Simulation summary

[DFT (r2SCAN)] Pd2SrGe in P63/mmc, hexagonal: real part of the dielectric function at 633 nm = -4.2, optical dielectric constant (imaginary part, 633 nm) = 6.9
[DFT (r2SCAN)] Cu2Ca6Si7 in C2/m, monoclinic: real part of the dielectric function at 633 nm = 6.6, optical dielectric constant (imaginary part, 633 nm) = 13
[DFT (r2SCAN)] Pt5RhB3 in C2/m, monoclinic: real part of the dielectric function at 633 nm = 0.37, optical dielectric constant (imaginary part, 633 nm) = 15
[DFT (r2SCAN)] LaRh3Cu2 in P6/mmm: real part of the dielectric function at 633 nm = -11, optical dielectric constant (imaginary part, 633 nm) = 26
[r2SCAN+U] Mo2VO6 in P42/mnm, tetragonal: real part of the dielectric function at 633 nm = 2.2, optical dielectric constant (imaginary part, 633 nm) = 3.0
[r2SCAN+rVV10] CuSr in P63/mmc, hexagonal: real part of the dielectric function at 633 nm = -9.7, optical dielectric constant (imaginary part, 633 nm) = 6.9
[DFT (r2SCAN)] LaRh4Ir2 in I4/mmm: real part of the dielectric function at 633 nm = -7.8, optical dielectric constant (imaginary part, 633 nm) = 28
[DFT (r2SCAN)] SnSc3Se2 in Immm, orthorhombic: real part of the dielectric function at 633 nm = 5.0, optical dielectric constant (imaginary part, 633 nm) = 13
[DFT (r2SCAN)] Au4Zn3 in R-3: real part of the dielectric function at 633 nm = -13, optical dielectric constant (imaginary part, 633 nm) = 7.1
[DFT (r2SCAN)] Fe2P-type Pt2Ge in P-62m: real part of the dielectric function at 633 nm = 3.8, optical dielectric constant (imaginary part, 633 nm) = 32
[DFT (r2SCAN)] Pd2LuSi2 in I4/mmm, tetragonal: real part of the dielectric function at 633 nm = -5.6, optical dielectric constant (imaginary part, 633 nm) = 12
[DFT (r2SCAN)] Mg6LaSi2 in P4/mmm, tetragonal: real part of the dielectric function at 633 nm = -9.4, optical dielectric constant (imaginary part, 633 nm) = 29
[DFT (r2SCAN)] Ga4Ir3RhSr2 in P-4m2, tetragonal: real part of the dielectric function at 633 nm = -4.3, optical dielectric constant (imaginary part, 633 nm) = 24
[DFT (r2SCAN)] In5CuPtSr in Imm2, orthorhombic: real part of the dielectric function at 633 nm = -14, optical dielectric constant (imaginary part, 633 nm) = 26
[DFT (r2SCAN)] ZnIrY2 in Amm2, orthorhombic: real part of the dielectric function at 633 nm = -3.2, optical dielectric constant (imaginary part, 633 nm) = 15
[DFT (r2SCAN)] Al3Ni2Co in P4/mmm, tetragonal: real part of the dielectric function at 633 nm = 0.08, optical dielectric constant (imaginary part, 633 nm) = 8.7
[DFT (r2SCAN)] TiTaRh in Cmcm: real part of the dielectric function at 633 nm = -0.93, optical dielectric constant (imaginary part, 633 nm) = 28
[DFT (r2SCAN)] AcCmN2 in R-3m, rhombohedral: real part of the dielectric function at 633 nm = 6.4, optical dielectric constant (imaginary part, 633 nm) = 4.9
[DFT (r2SCAN)] Au3PtLa2 in Pmm2, orthorhombic: real part of the dielectric function at 633 nm = -1.7, optical dielectric constant (imaginary part, 633 nm) = 9.9
[DFT (r2SCAN)] ScZr2GaC in P4/mmm: real part of the dielectric function at 633 nm = 20, optical dielectric constant (imaginary part, 633 nm) = 18
[DFT (r2SCAN)] L12 Ir3Zr in Pm-3m, cubic: real part of the dielectric function at 633 nm = 2.6, optical dielectric constant (imaginary part, 633 nm) = 22
[DFT (r2SCAN)] PtMg5 in P-62m, hexagonal: real part of the dielectric function at 633 nm = -10, optical dielectric constant (imaginary part, 633 nm) = 28
[DFT (r2SCAN)] Sn2PdMg in Cmcm, orthorhombic: real part of the dielectric function at 633 nm = -8.6, optical dielectric constant (imaginary part, 633 nm) = 24
[DFT (r2SCAN)] RhAgIn2 in P4/mmm: real part of the dielectric function at 633 nm = -5.2, optical dielectric constant (imaginary part, 633 nm) = 16
[DFT (r2SCAN)] Mn3Nb2Sc in P4/mmm, tetragonal: real part of the dielectric function at 633 nm = 2.0, optical dielectric constant (imaginary part, 633 nm) = 20
[r2SCAN+rVV10] La4Sr2As3N2 in I4/mmm, tetragonal: real part of the dielectric function at 633 nm = 9.3, optical dielectric constant (imaginary part, 633 nm) = 5.8
[DFT (r2SCAN)] InPd4Mg in Cmmm, orthorhombic: real part of the dielectric function at 633 nm = -7.6, optical dielectric constant (imaginary part, 633 nm) = 12
[DFT (r2SCAN)] Sn3Y5Ge in P63/mcm, hexagonal: real part of the dielectric function at 633 nm = 5.9, optical dielectric constant (imaginary part, 633 nm) = 20
[DFT (r2SCAN)] HfSc2YN4 in P2/m, monoclinic: real part of the dielectric function at 633 nm = 1.3, optical dielectric constant (imaginary part, 633 nm) = 0.43
[DFT (r2SCAN)] InZnPtNi in F-43m, cubic: real part of the dielectric function at 633 nm = 0.45, optical dielectric constant (imaginary part, 633 nm) = 11
[DFT (r2SCAN)] RuCrTaTi in P4mm, tetragonal: real part of the dielectric function at 633 nm = 16, optical dielectric constant (imaginary part, 633 nm) = 24
[DFT (r2SCAN)] ZnRu2Y2 in Immm, orthorhombic: real part of the dielectric function at 633 nm = -0.04, optical dielectric constant (imaginary part, 633 nm) = 17